Calculated properties

| compound | symmetry | functional | result |
|---|---|---|---|
| tetragonal Al<sub>6</sub>RhLa | P4/mmm, #123 | r2SCAN with the coupling to phonons | γ (r2SCAN, with SOC correction if any) 6.95 mJ/(mol K²) |
| orthorhombic SnAg<sub>2</sub>Rb<sub>2</sub>Te<sub>4</sub> | Ibam, #72 | r2SCAN+rVV10 | bulk elastic modulus 22 GPa |